Calculated properties

Crystal & Method & Shortest distance across [Å] & Interface dipole [eV] \\
\hline
I4/mmm Hf3Te2(001) on I-42d CuGaS2(101) & r²SCAN+rVV10 & 2.72 & -0.40 \\
Hf$_5$Si$_3$(0001) on top of SrF$_2$(111) & r²SCAN+rVV10 & 2.11 & 1.91 \\
ThN(111) on top of YOF(0001) & r²SCAN+rVV10 & 2.43 & -0.39 \\
P-3m1 Sb2Te(0001) on I-42d CuGaTe2(110) & r²SCAN+rVV10 & 2.87 & -0.47 \\
YAg(110) on top of TiO$_2$(101) [I4$_1$/amd] & r²SCAN+rVV10 & 2.14 & -1.62 \\
P63/mmc Ti2GaN(10-11) on F-43m BAs(110) & r²SCAN+rVV10 & 2.12 & -0.97 \\
NbAs(101) on top of AgGaS$_2$(110) & r²SCAN+rVV10 & 2.44 & -0.85 \\
YB$_4$(110) on top of As$_2$Te$_3$(100) & r²SCAN+rVV10 & 2.04 & -1.49 \\